Au3Sn2Sb (C2/c), (110) surface, 13.1 Å film / DFT (r2SCAN) / surface formation energy: 0.68 J m⁻²
ZnGaAlSe3Te (P1), Sb substituting for Te, 1 in 5 / hybrid DFT (HSE06) / computed widest band gap in the vicinity of the Fermi level: 1.185 eV / computed E_LUMO − E_HOMO: 1.185 eV / net spin magnetization integrated over the cell: 1 μB / maximum local spin moment: 0.347 μB
FeSi (Pm-3m), Ga substituting for Si, 1 in 16 / DFT-PBEsol / density of states within about 0.4 eV of the Fermi energy: 0.275 states/eV per atom
RbK2Bi(11-20) (P-6m2), 12.4 Å film / PET-MAD-S 1.6 (machine-learned potential) / surface formation energy: 0.25 J m⁻²
CaRu6P4 (P-6m2), neutral Ru vacancy (11-fold site), 33-atom cell / DFT (r2SCAN) / average nearest-neighbor outward relaxation at the defect site: -0.041 Å / greatest distance moved by any host atom: 0.154 Å
Cu3FeS4 (I-42m), Ni substituting for Fe, 1 in 4 / DFT (r2SCAN) / density of states within about 0.4 eV of the Fermi energy: 0.575 states/eV per atom / degree of spin polarisation around E_F: 33.00 % / net spin magnetization integrated over the cell: 10.29 μB / maximum local spin moment: 3.384 μB
Hf2PdSb3 (P-4m2), Au substituting for Pd, 1 in 4 / DFT-PBEsol / density of states within about 0.4 eV of the Fermi energy: 0.530 states/eV per atom
Zr4V2C3N3 (P3m1), neutral C vacancy (site 2 of 3), 36-atom cell / DFT (LDA) / density of states within about 0.4 eV of the Fermi energy: 0.563 states/eV per atom / net spin magnetization integrated over the cell: 0.000 μB / maximum local spin moment: 0.000 μB
BaLaS2F(100) (P4/nmm), 8.3 Å film / DFT-PBEsol / computed band-gap energy: 1.46 eV
Si2CN4 (Aea2) / r2SCAN+rVV10 / computed widest band gap in the vicinity of the Fermi level: 4.918 eV / computed E_LUMO − E_HOMO: 4.918 eV
BaNiGa3(100) (I4mm), 8.8 Å film / GAM (remark: doubtful) / density of states within about 0.2 eV of the Fermi energy: 0.628 states/eV per atom
Ga2Al2N3P(11-20) (R3m), 8.2 Å film / BEEF-vdW (remark: doubtful: it includes the strain energy of another functional's geometry) / surface formation energy: 0.88 J m⁻²
zinc germanium nitride (ZnGeN2) (I-42d) / HSEsol / computed minimum direct band gap: 2.997 eV [observed: ZnGeN2 (orthorhombic, Pna21): band gap = 3.3 eV]
Cd4HgS4Te (Imm2) / hybrid DFT (HSE06) / a-axis length: 4.277 Å / b lattice parameter: 4.278 Å / c: 29.91 Å / ρ_calc: 5.499 g/cm³ / average nearest-neighbor distance ⟨d_NN⟩: 2.588 Å / closest atom–atom distance: 2.560 Å
Ca3Au2AgIn3 (P31m), neutral Au antisite on the In site, 27-atom cell / DFT (r2SCAN) (remark: doubtful: the result may have an error that comes from the set-up or the analysis) / average nearest-neighbor outward relaxation at the defect site: 0.018 Å
PdAl5 (I4/mcm), In atom occupying a Pd lattice site, 1 in 8 / DFT-PBEsol / density of states within about 0.4 eV of the Fermi energy: 0.270 states/eV per atom